Calculated properties

* gallium zinc oxide (amorphous, 1 Ga per 2 Zn), O atom (bonded to 3 Ga and 1 Zn; to 3 Ga without the defect; 2.90 Å from the defect) at an O vacancy holding one H (charge +1; as H on metal; the missing O was bonded to 1 Ga and 2 Zn; nearest metals Ga at 1.7 Å, Zn at 2.0 Å, Zn at 2.1 Å, Ga at 3.0 Å and Zn at 3.4 Å): r²SCAN (remark: not checked against measurements; a learned potential made the glass; without the cell's charged background, about 0.2 eV higher per unit of positive charge; with the core hole its sign may differ) O 1s XPS binding energy shift (initial-state approximation) referenced to the mean of all O sites in the defect-free film 0.77 eV, initial-state chemical shift of the O 1s XPS binding energy from the same atom's defect-free value 0.43 eV
* Si(100)-2×1 slab with one OH on every dimer atom on one side of the row and one H on every dimer atom on the other, reaction O-H* + Ta(NMe2)5 → O-Ta(NMe2)4* + HNMe2 (first ligand exchange), 1.18 nm² surface cell: r²SCAN+rVV10 (remark: its k-points omit Γ, so the gap may be too wide) lowest unoccupied eigenvalue of the final-state slab (E_vac = 0, any gas-phase product removed) -2.85 eV
* bare Ir(111), ordered monolayer of the phosphonic acid C6H7O3P (R-PO(OH)2 → RPO3H* + ½ H2, R = phenyl), 4.49 molecules per nm², 2 per cell: rev-vdW-DF2 (remark: this kind of calculation missed its lab check) z_max(molecules) − z_max(uncoated surface), excluding H atoms 7.2 angstrom
* PtCl2(CO)2 adsorbed on Si-terminated PtSi(011) (axes b < a < c) precovered with 15.8 Si per nm², 1.58 nm² surface supercell: RPBE//rev-vdW-DF2 (remark: the same calculation in rev-vdW-DF2 missed its lab check on clean surfaces; the surface itself rearranges; an adsorbed state may be short-lived; a pose with a barely broken bond is lower; it may split as it lands; the search may have missed a lower arrangement of the layer; the clean surface was searched harder than the layer) E_ads − E_ads(clean surface), positive if weaker 0.14 eV
* near-interfacial Cl_i defect in an a-SiO2/a-InGaZnO4 stack, z = 0.1 Å into a-InGaZnO4 (z = 0 at interface 2), nearest bonded atoms 1 O at q = +1, 1 In and 1 Si at q = -1: HSE (remark: one site in one model) total spin moment in charge state +1 0.00 Bohr magnetons, length of the shortest bond formed by the Cl atom, with O, charge state +1 1.748 angstrom, intrinsic atomic orbital (IAO) partial charge of Cl in charge state +1 0.33 e
* O vacancy with added N near the amorphous Al2O3/amorphous InGaZn4O7 interface, within non-crystalline InGaZn4O7, 6.4 Å from interface no. 1: HISS (remark: one site in one model; a metastable level in HSE06; the passivant doesn't stay bonded at the defect; a nearby site is lower; a lower state of another sort isn't counted; includes a wider rearrangement of the stack; the same calculation in HSE06 missed its lab check) +5/+4 trap level above the valence band edge of amorphous InGaZn4O7 1.97 eV
* SiH3Cl* dissociation to SiH3* + Cl* on the (100) face of Ni-terminated δ-Ni2Si, axes chosen so that b < a < c, carrying 13.4 Si per nm², 1.05 nm² surface supercell: r²SCAN+rVV10//rev-vdW-DF2 (remark: the same calculation in rev-vdW-DF2 missed its lab check on clean surfaces' barriers; it binds differently on the clean surface) change in transition-state energy from the clean surface, with both energies relative to the gas 1.69 eV
* rhombohedral lanthanum aluminate (space group R-3c, rhombohedral), Sb_Al defect, charge 0, atom: O with 1 Al at 1.88 Å, 1 Sb at 2.08 Å and 4 La at 2.50 to 3.02 Å, 2.1 Å from the defect: r²SCAN ground-state Bader charge of O -1.46 e, defect-induced change in the Bader charge on oxygen 0.09 e